DFT results

Within HISS, interstitial H near the interface of SiO2 on relaxed Si0.25Ge0.75(001) (1.0 Å from interface 2 on the a-SiO₂ side, q = +1: 1 Ge + 1 Si neighbours, q = -1: 1 Si neighbours) (remark: one site in one model; its depth differs with its charge; the same calculation in HSE06 missed its lab check) is found to have an ε(+1/-1) − E_VBM, Si₀.₂₅Ge₀.₇₅ of 0.72 eV.